RhCsTe$_{2}$ in R$\bar{3}$m / DFT-PBEsol / harmonic mean of the directional hole effective masses 0.249 m_e / VRH shear modulus G 24.52 GPa / isotropic Young's modulus in the Voigt–Reuss–Hill (VRH) scheme 62.47 GPa / stiffness matrix element C11 99.11 GPa / stiffness matrix element C12 31.42 GPa
BiTlMgCl$_{6}$ in P312 / DFT-PBEsol / harmonic mean of the directional hole effective masses 1.945 m_e / VRH shear modulus G 6.63 GPa / isotropic Young's modulus in the Voigt–Reuss–Hill (VRH) scheme 17.76 GPa / stiffness matrix element C11 36.99 GPa / stiffness matrix element C12 22.24 GPa
AuCuGa2O4 in P-6m2 / mBEEF (remark: doubtful: the cell isn't fully relaxed) / harmonic mean of the directional hole effective masses 0.428 m_e
SnSc$_{2}$MgN$_{4}$ in I$\bar{4}$2m / N12 / harmonic mean of the directional hole effective masses 1.749 m_e
InGa3AlN5 in R3m / DFT-r2SCAN / harmonic mean of the directional hole effective masses 0.557 m_e
LiZrPdIn in F-43m / DFT-PBEsol / harmonic mean of the directional hole effective masses 0.678 m_e / VRH shear modulus G 64.37 GPa / isotropic Young's modulus in the Voigt–Reuss–Hill (VRH) scheme 163.2 GPa / stiffness matrix element C11 168.0 GPa / stiffness matrix element C12 91.69 GPa
MgZn4HgO6 in C2 / DFT-r2SCAN / harmonic mean of the directional hole effective masses 1.035 m_e
Al$_{2}$Ga$_{2}$PSb$_{3}$ in P3m1 / DFT-r2SCAN (remark: doubtful: the gap is so narrow that the bands may be inverted) / harmonic mean of the directional hole effective masses 0.166 m_e
ZnSrNBr in R$\bar{3}$m / DFT-PBEsol (remark: doubtful) / harmonic mean of the directional hole effective masses 3.058 m_e
ScBiO4 in Cmmm / DFT-PBEsol (remark: doubtful: the gap is so narrow that the bands may be inverted) / harmonic mean of the directional hole effective masses 1.598 m_e
YLaRbKTe$_{2}$S$_{2}$ in P2/m / DFT-HSE06 / harmonic mean of the directional hole effective masses 0.419 m_e / VRH shear modulus G 19.96 GPa / isotropic Young's modulus in the Voigt–Reuss–Hill (VRH) scheme 49.45 GPa / highest zone-center phonon frequency of the computed cell 224.8 cm⁻¹ / Hill-averaged Poisson ratio 0.239 / longitudinal wave speed c$_{L}$ in a polycrystal 3.767 km/s
LiNaRb$_{3}$I$_{5}$ in Imm2 / DFT-PBEsol (remark: doubtful) / harmonic mean of the directional hole effective masses 1.028 m_e